DFT results

According to PBE, a neutral aluminum monovacancy (4-fold site) in LuAlO3 (space group Cm) (supercell size: 30 atoms, reference: pure elements) (remark: doubtful) has a defect formation energy of 11.96 eV.

At the PBE level, the neutral magnesium self-interstitial in MgZnSe2 (space group R-3m) (supercell size: 28 atoms, reference: pure elements) (remark: doubtful: it includes the strain energy of another functional's geometry) shows a defect formation energy of 0.07 eV.

At the LDA level, a neutral molybdenum antisite on the selenium site in 2H-MoSe2 (supercell size: 24 atoms, chemical potential limit: Mo-rich) (remark: doubtful: it includes the strain energy of another functional's geometry) shows a defect formation energy of 4.37 eV.

At the PET-MAD-S 1.6 (machine-learned potential) level, a neutral germanium monovacancy in GeSi3C3Sn (space group P3m1) (-1.5% biaxial epitaxial strain on (0001) (ordered-phase indexing), 32-atom simulation cell, elemental phases as reference) shows a defect formation energy of -1.25 eV.